DFT results

* Ag2La4O (I4/mmm): r2SCAN meta-GGA average volume per atom 28 Å3/atom
* Ti3AlB (Pm-3m): LAK average volume per atom 16 Å3/atom
* CsRbThPbS4 (P2/m): MACE-MPA-0 (machine-learned potential) average volume per atom 32 Å3/atom
* CaSrPBr (R3m): PET-MAD-S 1.6+D3(BJ) (machine-learned potential) average volume per atom 29 Å3/atom
* Al3Co5 (Im-3m): MACE-MPA-0 (machine-learned potential) average volume per atom 11 Å3/atom
* Ag4MgCaSe8 (I-4): TM average volume per atom 23 Å3/atom
* ordered TiTa0.5Nb1.5 (P3m1): r2SCAN+D3(BJ)+SOC average volume per atom 17 Å3/atom
* InGa3As4 (R3m): DFT-LDA average volume per atom 24 Å3/atom
* Sn2CaS3 (I4/mmm): PET-OMAD-S (machine-learned potential) average volume per atom 23 Å3/atom
* Au2SrBa4S4O4 (Immm): r2SCAN meta-GGA average volume per atom 23 Å3/atom
* GeSb2SeTe3 (R3m): DFT-LDA average volume per atom 28 Å3/atom
* InSbTeO6 (P312): MACE-MPA-0 (machine-learned potential) average volume per atom 17 Å3/atom
* Sr5S4Se (C2/m): DFT (PBEsol) average volume per atom 27 Å3/atom
* W2GaCuO6 (R3): HSEsol+SOC average volume per atom 10 Å3/atom
* AlAuS2 (I4/mcm): DFT (PBEsol) average volume per atom 19 Å3/atom
* AlGa2NSb2 (Imm2): optB86b-vdW average volume per atom 21 Å3/atom
* MgPb2Sn2Te5 (Imm2): HSE06 hybrid DFT average volume per atom 32 Å3/atom
* Au2SbCuIn2 (P-4m2): HSE06 hybrid DFT average volume per atom 23 Å3/atom
* Hf3BC3 (P4/mmm): MS-B86bl average volume per atom 12 Å3/atom
* NaIBr6 (R-3): r2SCAN-L average volume per atom 33 Å3/atom
* Ag2Y2TeSe3 (Cm): PET-MAD-S 1.6 (machine-learned potential) average volume per atom 26 Å3/atom
* CsRbInGaO4 (I-4): DFT (PBEsol) average volume per atom 18 Å3/atom
* RhNbGe (F-43m): DFT-LDA average volume per atom 17 Å3/atom
* AlGa2N2As (P3m1): PET-MAD-S 1.6 (machine-learned potential) average volume per atom 14 Å3/atom